Calculated properties

| Formula | Symmetry | Functional | Remark | Formation energy from the elements [eV/atom] |
|---|---|---|---|---|
| Cd3Zn4Te7 | Cm | DFT-LDA | doubtful: it includes the strain energy of another functional's geometry | -0.4 |